With r2SCAN+rVV10, we obtain for vanadium incorporated on the Cr sublattice in Cr4Fe5 (I4/mmm, No. 139) (1 out of 12) (remark: doubtful) a N(E) within ~0.4 eV of EF of 0.595 states/eV per atom, a spin polarization near the Fermi level of 10.84 %, a net spin magnetic moment per cell of 35.1 Bohr magnetons and a largest local spin magnetic moment μ_spin of 2.638 Bohr magnetons. With LDA, we obtain for the (0001) surface of Fe2O3 (R-3c) (6.6 Å film) a N(E) within ~0.2 eV of EF of 0.865 states/eV per atom, a spin polarization near the Fermi level of -95.83 % and a largest local spin magnetic moment μ_spin of 2.947 Bohr magnetons. Calculations on Cl incorporated on the Se sublattice (site 1 of 6) in TaMo3Se6Te2 (P3m1, No. 156) (1 out of 18) with HSE06 (remark: doubtful) yield a net spin magnetic moment per cell of 3.519 Bohr magnetons. With r2SCAN, we obtain for Zn incorporated on the Bi sublattice (6-fold site) in bismuth orthoniobate (P-1, No. 2) (1 out of 4) a net spin magnetic moment per cell of 1 Bohr magnetons and a largest local spin magnetic moment μ_spin of 0.202 Bohr magnetons.